Q: What does transition-state theory on r²SCAN+rVV10 give for the etch step (*O)3Si(OCH3) + HF(g) + H2O(g) → (*O)3SiF + CH3OH(g) + H2O(g) (HF replacing OCH3, with H2O as the proton's relay) on α-cristobalite SiO2(101) at a single-silanol coverage of 4.9 groups/nm² (1.63 nm² cell) (remark: this method missed its lab check on barriers)?
A: The log10 of the rate constant of crossing the barrier in s⁻¹ (from the adsorbed state, 25 °C) is -8.1, the log10 of the rate constant of crossing the barrier in s⁻¹ (from the adsorbed state, 250 °C) is -0.1 and the log10 of the rate constant of crossing the barrier in s⁻¹ (from the adsorbed state, 600 °C) is 4.2.

Q: What does transition-state theory on rev-vdW-DF2//r²SCAN+rVV10 give for the reaction Sb(CH3)3(g) → Sb(CH3)2* + CH3* (dissociative adsorption) at two bonded surface atoms (bare Si and bare Si) on otherwise hydrogen-terminated Si(110) surface (1.25 nm² cell) (remark: r2SCAN+rVV10 missed its lab check on barriers)?
A: The log10 of the rate constant of crossing the barrier in s⁻¹ (from the adsorbed state, 400 °C) is 2.2, the log10 of the rate constant of crossing the barrier in s⁻¹ (from the adsorbed state, 600 °C) is 5.1, the log10 of the rate constant of crossing the barrier in s⁻¹ (from the adsorbed state, 800 °C) is 7.0 and the log10 of the rate constant of crossing the barrier in s⁻¹ (from the adsorbed state, 1000 °C) is 8.3.

Q: What does transition-state theory on HSE06-D3(BJ)//r²SCAN+rVV10 give for the reaction GeH3* → GeH2* + H* (decomposition of an adsorbed fragment; the group's H moves to a surface Ge atom that is three or more bonds from its site, and its Ge atom bonds to a surface Ge atom that is two bonds from its site) at the two atoms of one dimer (Ge-GeH3 and Ge-H) on otherwise clean Si(001)-(2×1) with all first-layer atoms being Ge (2.36 nm² cell) (remark: r2SCAN+rVV10 missed its lab check on barriers; a state with two lone dangling bonds may have a lower, spin-polarized form)?
A: The log10 of the rate constant of crossing the barrier in s⁻¹ (400 °C) is 3.6, the log10 of the rate constant of crossing the barrier in s⁻¹ (600 °C) is 5.6, the log10 of the rate constant of crossing the barrier in s⁻¹ (800 °C) is 6.8 and the log10 of the rate constant of crossing the barrier in s⁻¹ (1000 °C) is 7.6.